Computed values

Compound & Case & Method & Remark & Result \\
\hline
cyclo[C(CH3)CH2CH2CHCH]* → MeCpH* + H* on Ir(100) & MeCpH: 1-methylcyclopentadiene & harmonic transition-state theory on rev-vdW-DF2 & this method missed its lab check on barriers & log10 of the forward rate constant in s⁻¹ (200 °C) 12.9; log10 of the forward rate constant in s⁻¹ (300 °C) 12.9; log10 of the forward rate constant in s⁻¹ (400 °C) 12.9; log10 of the backward rate constant in s⁻¹ (300 °C, per site at unit coverages) 4.5 \\
CH3CH(CH3)OH* → CH3C(CH3)OH* + H* on Rh(111) already carrying 3.0 × 10¹⁴ CH2CHCH2/cm² & supercell area of 1.01 nm² & harmonic transition-state theory on r2SCAN+rVV10//rev-vdW-DF2 & the same calculation in rev-vdW-DF2 missed its lab check on clean surfaces' barriers; the slab's lower magnetic state isn't used; may be too fast, as any rise to the separated fragments isn't counted & log10 of the forward rate constant in s⁻¹ (200 °C) 2.8; log10 of the forward rate constant in s⁻¹ (300 °C) 4.4; log10 of the forward rate constant in s⁻¹ (400 °C) 5.5; log10 of the reaction probability per collision from the gas (300 °C, if the layer doesn't block it) -5.0 \\
the reaction Ru(C6H6)(chd)* + O* → Ru(cyclo[CH2CHCHCHCHCH])(C6H6)* + OH* on Ru(10-15) precovered with 5.9 O per nm² & 1.69 nm² cell, chd: 1,3-cyclohexadiene & harmonic transition-state theory on RPBE//rev-vdW-DF2 & the layer rearranges into a higher form than its reference, and a lower one may exist; an adsorbate's ring lies on the surface, and has nearly left its metal; the barrier may be far too high, as the path may not begin at the reactant's lowest pose; the search may have missed a lower arrangement of the layer; may be too fast, as any rise to the separated fragments isn't counted & log10 of the forward rate constant in s⁻¹ (200 °C, per site at unit coverages) -5.9; log10 of the forward rate constant in s⁻¹ (300 °C, per site at unit coverages) -2.5; log10 of the forward rate constant in s⁻¹ (400 °C, per site at unit coverages) -0.2 \\
bond-breaking step SiH4* → SiH3* + H* on chlorine-precovered molybdenum (321), 7.2 Cl nm⁻² & supercell area of 1.11 nm² & harmonic transition-state theory on optB88-vdW//rev-vdW-DF2 & the same calculation in rev-vdW-DF2 missed its lab check on clean surfaces' barriers; an adsorbed state may be short-lived; it may split as it lands & log10 of the forward rate constant in s⁻¹ (200 °C) 13.0; log10 of the forward rate constant in s⁻¹ (300 °C) 13.1; log10 of the forward rate constant in s⁻¹ (400 °C) 13.1 \\